zincblende GaN in F-43m, cubic, (1 1 0)-oriented surface, 6.4 Å thick by BLYP (remark: doubtful: it includes the strain energy of another functional's geometry) → surface energy γ 1.49 J m⁻²
SnSe2 in Fd-3m, cubic, (0 0 1)-oriented surface, 11.1 Å thick by HSE06@PBE → electron affinity 5.28 eV [experimental value: SnSe2 (P-3m1): electron affinity = 5.18 eV (n-type)]